MgO(100) clean surface, reaction Si2Cl6 → SiCl3* + SiCl3* (dissociative adsorption; SiCl3 = trichlorosilyl), periodic surface cell, 1.41 nm²
functional: transition-state theory on rev-vdW-DF2//r²SCAN+rVV10
remark: r2SCAN+rVV10 missed its lab check on barriers
log10 of the rate of crossing the barrier in s⁻¹ (from the gas at 1 Torr, per free site, 300 °C): -3.2
log10 of the rate of crossing the barrier in s⁻¹ (from the gas at 1 Torr, per free site, 400 °C): -2.7
log10 of the rate constant of crossing the barrier in s⁻¹ (from the start of the path, 100 °C): 3.1
log10 of the rate constant of crossing the barrier in s⁻¹ (from the start of the path, 200 °C): 5.0
log10 of the rate constant of crossing the barrier in s⁻¹ (from the start of the path, 300 °C): 6.2
log10 of the rate constant of crossing the barrier in s⁻¹ (from the start of the path, 400 °C): 7.1

reaction TaI5(g) + NH3(g) → TaN(s) + 3/2 H2(g) + 5/2 I2(g)
functional: r²SCAN+rVV10//rev-vdW-DF2
remark: this method missed its lab check, putting depositions too far uphill
electronic reaction energy: 1.95 eV
reaction free energy with each gas at 1 bar (200 °C): 0.60 eV
reaction free energy with each gas at 1 bar (300 °C): 0.39 eV
reaction free energy with each gas at 1 bar (400 °C): 0.19 eV

cyclo[C(CHCHO)CHCHCHCH]* → cyclo[C(CHCO)CHCHCHCH]* + H* on Rh(100)
functional: harmonic transition-state theory on rev-vdW-DF2
remark: this method missed its lab check on barriers
log10 of the forward rate constant in s⁻¹ (200 °C): 8.3
log10 of the forward rate constant in s⁻¹ (300 °C): 9.2
log10 of the forward rate constant in s⁻¹ (400 °C): 9.8
log10 of the backward rate constant in s⁻¹ (300 °C, per site at unit coverages): 7.4
log10 of the reaction probability per collision from the gas (300 °C): 0.0

bare (001)-oriented monoclinic HfO$_2$ surface, ordered monolayer of the thiol C7H8S (R-SH → RS* + H*, R = benzyl, H* on a surface anion), 2-molecule cell, 3.79 molecules/nm²
functional: BEEF-vdW on rev-vdW-DF2 geometries
remark: not checked against measurements; the surface may rebuild to a lower form
reaction energy per molecule (from the uncoated surface and the gas, negative if favourable): -1.14 eV

the product complex of the gas-phase reaction Hf(CH3O)(MeCp)2(CH3) + SiH(NH2)3 → HfH(CH3O)(MeCp)(CH3) + Si(NH2)3(cyclo[C(CH3)CHCHCHCH]), singlet; second reactant: a molecular model of a hydride on nitride; surface modeled: silicon nitride
functional: ωB97X-D3(BJ)
Si-C distance (bond that the reaction forms): 1.90 Å
Si-C Mayer bond order (bond that the reaction forms): 0.91

gaseous MgH(NEt2), name: (diethylamido)hydridomagnesium
functional: B2GP-PLYP-D3(BJ)//ωB97X-D3(BJ)
remark: not checked against measurements
vertical ionization energy: 7.38 eV
adiabatic ionization energy: 7.11 eV

Be/Ge co-substituted wurtzite GaN with cation-site fractions of 4.17% Be and 4.17% Ge, stress-free, Ga$_{44}$Be$_2$Ge$_2$N$_{48}$ SQS supercell, one configuration, monodomain
functional: r²SCAN+rVV10
clamped-ion piezoelectric constant e33: -0.86 C/m²
internal-strain part of the piezoelectric constant e33: 1.60 C/m²
clamped-ion elastic constant C33: 470 GPa

amorphous indium gallium zinc oxide with an atomic ratio of In:Ga:Zn = 1:4:1, 12 Zn atoms, pristine, quenched model 8
functional: DFT-r2SCAN
remark: not checked against measurements; a learned potential made the glass
mean initial-state Zn 1s binding-energy shift (of the 8 bonded to 4 O, relative to the mean of all): 0.07 eV
mean initial-state Zn 1s binding-energy shift (of the 4 bonded to 5 O, relative to the mean of all): -0.14 eV

amorphous ternary oxide containing indium and gallium in a mole ratio of 3 to 1, O atom (neighbours Ga at 1.86 Å (which has 4 O), In at 2.09 Å (5 O), In at 2.22 Å (5 O); 2.57 Å from the defect) at an O vacancy (charge 0; the missing O was bonded to 3 In and 1 Ga; nearest metals Ga at 1.6 Å, In at 2.0 Å, In at 2.3 Å, In at 2.7 Å and Ga at 3.4 Å), 1 eV broadening, energies calibrated against the measured ZnO peak
functional: r²SCAN with a full core hole
remark: not checked against measurements; a learned potential made the glass; it may ionize in a larger cell
peak cross-section of the O K-edge absorption (1st of 3 peaks): 0.92 Mb
peak cross-section of the O K-edge absorption (2nd of 3 peaks): 0.90 Mb
peak cross-section of the O K-edge absorption (3rd of 3 peaks): 0.51 Mb

amorphous ternary oxide containing indium and zinc in a mole ratio of 1 to 5, O atom (neighbours Zn at 2.00 Å (which has 5 O), Zn at 2.02 Å (5 O), Zn at 2.06 Å (4 O), Zn at 2.17 Å (5 O), In at 2.17 Å (6 O)), pristine structure from quench run 3, 1 eV line broadening, absolute energy scale set by the measured peak of ZnO
functional: r²SCAN with a full core hole
remark: not checked against measurements; a learned potential made the glass
peak cross-section of the O K-edge absorption (1st of 2 peaks): 0.81 Mb
peak cross-section of the O K-edge absorption (2nd of 2 peaks): 1.02 Mb

gallium nitride, defect pair of calcium replacing gallium and fluorine in an interstitial position, Cs-symmetric defect, net charge -2
functional: HSE06 at r²SCAN's lattice
remark: further local modes may be missing
mean distance from F to 2 Ga neighbours (for the defect's F): 2.000 Å

a-InGaZnO$_4$ with OH (reconstructed) + 3.4 HCl nm⁻², recoil ejection of ZnCl from the surface, ZnCl given 5.227 eV along the outward surface normal as one unit, bound by 2 Zn-O bonds, Zn 1.08 Å beneath the top atom, 1.16 nm² cell, T = 0 K, one MD run, leaving fragment counted as the kicked atoms and any ligands that stayed on them, without those that detached
functional: r²SCAN molecular dynamics
remark: may be off, as the trajectory didn't conserve energy well; a learned potential made the glass
kinetic energy of the departing fragment along the normal (at 16.3 fs): 4.64 eV
kinetic energy of the departing fragment along the normal (at 34.3 fs): 3.42 eV
kinetic energy of the departing fragment along the normal (at 56.8 fs): 2.03 eV
kinetic energy of the departing fragment along the normal (at 85.3 fs): 1.34 eV
kinetic energy of the departing fragment along the normal (at 121.3 fs): 0.69 eV
kinetic energy of the departing fragment along the normal (at 167.8 fs): 0.41 eV

ordered Hf$_{0.5}$Zr$_{0.5}$O$_2$ (Pc, #7), defect pair of lanthanum replacing hafnium and tantalum replacing hafnium, polar orthorhombic phase, Hf and Zr in alternate (001) planes, charge -1, spin 1/2, about C1 symmetry, nucleus: O with 1 Hf at 2.12 Å, 2 Zr at 2.15 to 2.23 Å and 1 Ta at 2.23 Å, 2.23 Å from the atom with the most spin
functional: r²SCAN on HSE06 geometries
remark: in a test radical the isotropic part was over 25% off the all-electron value
isotropic ¹⁷O hyperfine coupling a: -2.96 MHz
axial ¹⁷O hyperfine coupling b (A∥ = a + 2b): -3.12 MHz

clean TiO$_2$(110) surface of rutile, reaction MeOH → OMe* + H* (dissociative adsorption), periodic surface cell, 1.15 nm²
functional: rev-vdW-DF2//r²SCAN+rVV10
remark: r2SCAN+rVV10 missed its lab check on barriers; sensitive to the slab's thickness
activation barrier (from the adsorbed state): 0.17 eV
transition-state energy (relative to the separated reactants): -1.04 eV
reverse barrier: 0.31 eV

defective WZ Al$_{0.75}$Sc$_{0.25}$N ([V$_{cation}$] = 2.08% of cation sites, [V_N] = 2.08% of N sites, mutually compensating), stress-free, single Al$_{35}$Sc$_{12}$N$_{47}$ special quasirandom structure, collective polarization reversal through the hexagonal-BN-like intermediate
functional: r²SCAN+rVV10
remark: not checked against measurements
switching barrier: 90.0 meV per formula unit
energy of the reversed state relative to the start, with the dopants left in place: 2.3 meV per formula unit

N3≡Ga• + NH$_2$ near the polar-face Si$_3$N$_4$/GaN interface, d = 0.6 Å into GaN, interface 1: Ga-polar GaN(0001)/Si$_3$N$_4$
functional: HISS
remark: one site in one model; the defect moves or rebonds away from this site; the site was built around H, so may be tight; a lower structure may be missing; the passivant also bonds to other atoms; its depth differs with its charge; not checked against measurements
binding energy (positive if bound) relative to a free NH2 radical (Fermi level at the CBM of GaN): 3.36 eV

bare GaP(110), etch step XeF2(g) → F (on 1 Ga) + XeF (near the surface, with no covalent bond to it) (XeF2 breaking its Xe-F bond), 1.25 nm² cell
functional: r²SCAN+rVV10
zero-point correction to the adsorption energy before reaction: 0 eV
zero-point correction to the reaction energy (from the separated reactants to the product): -0.02 eV

amorphous ternary oxide containing indium and gallium in a mole ratio of 1 to 1, In atom (neighbours O at 2.05, 2.05, 2.05 and 2.07 Å; nearest metal Ga at 3.16 Å; 4.93 Å from the defect) at an O vacancy with one H 3.1 Å away (charge 0; as H on metal; the missing O was bonded to 1 In and 2 Ga; the metals nearest to the vacant site are Ga at 1.9 Å, Ga at 2.2 Å, In at 2.2 Å, Ga at 2.6 Å and Ga at 3.5 Å)
functional: DFT-r2SCAN
remark: not checked against measurements; a learned potential made the glass; it may ionize in a larger cell; this method's Ga and In couplings were 30 to 70% too small in two measured radicals; the isotropic part lacks core polarization; this form is never the stable one in HSE06
isotropic ¹¹⁵In hyperfine coupling: 84.8 MHz
principal ¹¹⁵In hyperfine value (smallest in size): 84.3 MHz
principal ¹¹⁵In hyperfine value (middle in size): 84.4 MHz
principal ¹¹⁵In hyperfine value (largest in size): 85.6 MHz

substitutional hydrogen on an oxygen site, H_O, in amorphous indium silicon zinc oxide (In:Si:Zn = 3:1:2), q = +1, H–Zn = 1.78 Å, H–In = 1.78 Å, nearest O at 2.64 Å from H
functional: DFT-r2SCAN
remark: a learned potential made the glass; this method's wavenumbers just missed their lab check
highest harmonic wavenumber of H: 1625 cm-1
Bader charge of H: -0.40 e

clean AlAs(110), neutral In atom on Al's site, 1.36 nm² cell
functional: r²SCAN+rVV10
remark: this method missed its lab check
segregation energy from the sixth atomic layer to the top atomic layer (negative if favourable): -0.34 eV
segregation energy from the sixth atomic layer to the second atomic layer (negative if favourable): -0.05 eV
segregation energy from the sixth atomic layer to the third atomic layer (negative if favourable): -0.03 eV
segregation energy from the sixth atomic layer to the fourth atomic layer (negative if favourable): 0.00 eV

amorphous In-Ga oxide (In:Ga = 1:2), O atom (bonded to 3 Ga; 2.76 Å from the defect) at an O vacancy holding one H (charge -1; as H on metal; the missing O was bonded to 2 In and 2 Ga; nearest metals In at 1.8 Å, Ga at 2.0 Å, In at 2.1 Å, Ga at 2.5 Å and Ga at 3.7 Å)
functional: LAK on r²SCAN geometries
remark: such values missed their lab check; a learned potential made the glass; metals trap two of the electrons, and in HSE06 such forms are almost never as stable as charge +1
quadrupole coupling C_Q of ¹⁷O: 3.50 MHz

CH$_2$NHC* on Co/Si-terminated CoSi$_2$(110)
functional: rev-vdW-DF2
net Bader charge on the adsorbate: -1.24 e
work function change on adsorption (one adsorbate per 1.21 nm²): -0.49 eV
highest harmonic wavenumber of the adsorbate: 3336 cm-1

a-SiO$_2$ terminated by OH at an areal density of 4.1 nm⁻², band of the scissor of CH2 bonded to two C (2 modes per cell) at the reacting site after the step O-H* + SiMe3(NC4H8) → O-SiMe2(NC4H8)* + CH4, supercell cross-section 1.5 nm²
functional: r²SCAN+rVV10
remark: such values missed their lab check in r2SCAN+rVV10; one small patch, and a learned potential made the glass; the product may have lower forms
harmonic wavenumber of the band's lowest mode: 1476 cm-1
harmonic wavenumber of the band's highest mode: 1482 cm-1

the reaction HCOOH* → COOH* + H* on Ru(10-15) precovered with 1.8 (Cp) per nm², 1.69 nm² cell
functional: RPBE//rev-vdW-DF2
remark: any barrier to entering the layer is left out; no saddle, as the path falls straight to the products
energy of the proposed path's top relative to the gas-phase reactant: -0.43 eV